Calculated properties

According to DFT (r2SCAN), Hf2CuAu in P4mm has a field gradient Vzz (Au) of -13.9 ×10²¹ V/m² and a field gradient's asymmetry (Au) of 0.00.
At the DFT (r2SCAN) level, Ir2Ni in Cmcm shows a field gradient Vzz (Ir) of 4.39 ×10²¹ V/m² and a field gradient's asymmetry (Ir) of 0.77.
According to DFT (r2SCAN), Y3Ni3Ir in Cmcm has a field gradient Vzz (Ir) of 16.3 ×10²¹ V/m², a field gradient's asymmetry (Ir) of 0.31, a quadrupole coupling size (Ir) of 322 MHz and a highest NQR line (Ir) of 164 MHz.
At the DFT (r2SCAN) level, HfPt2Y in P2_1/m shows a field gradient Vzz (Hf) of 17.5 ×10²¹ V/m², a quadrupole coupling size (Hf) of 1427 MHz and a highest NQR line (Hf) of 306 MHz.